crystal  symmetry  theory  result
VTi2B6  P6/mmm, hexagonal  GGA-PBE  mass per unit volume 4.70 g/cm^3; formation energy with respect to competing phases 3 meV atom⁻¹; crystal binding energy relative to isolated atoms 6.89 eV per atom; DOS(EF) 0.31 per eV per atom
Rb2PtO2  Immm  GGA-PBE  mass per unit volume 6.96 g/cm^3; formation energy with respect to competing phases 72 meV atom⁻¹; crystal binding energy relative to isolated atoms 3.63 eV per atom